With r2SCAN+rVV10, we obtain for C9H12BrN3O4S [P-1] an E_f of -0.26 eV/atom.